crystal & case & method & remark & binding energy E$_b$ of the germanium 3d5/2 level with respect to the vacuum level of the surface without adsorbates (calibrated to one measured line) [eV] & ΔE$_B$(Ge 3d5/2) relative to the substrate line [eV] \\
\hline
clean Ge(100)-p(2×2) with buckled dimers & surface Ge atom (bonded to 4 Ge, and to Zr of the adsorbate; 1.7 Å below the adsorbate-free surface's top heavy atom) beside the adsorbed product of the step ZrCl4 → ZrCl3* + Cl*, surface coverage 0.78 nm⁻² & PBEsol ΔSCF on r²SCAN+rVV10 geometries & its lab check passed, but had no case like this; a 3p hole stands in for the 3d one; the product may have lower forms & 33.59 & -0.23 \\
uncovered (100) face of Si$_{0.5}$Ge$_{0.5}$, reconstructed into asymmetric dimers with primitive (2×2) periodicity & surface Ge atom (bonded to 3 Si, and to Ga of the adsorbate; 0.3 Å below the adsorbate-free surface's top heavy atom) beside reacted GaEt3 (split into C4H10Ga (on Ge) and C2H5 (on Si)), surface coverage 0.82 nm⁻² & PBEsol ΔSCF on r²SCAN+rVV10 geometries & its lab check passed, but had no case like this; one random arrangement of the alloy; a 3p hole stands in for the 3d one; other products may be lower & 33.82 & -0.11 \\